First-principles data

formula; functional; remark; H(products) − H(reactants) at 298 K [kJ/mol]
vapor-phase SiH2Cl2 addition to OsO4 producing OsO3(SiH2ClO)Cl; CCSD(T)//ωB97X-D3(BJ); not checked against measurements; 56.2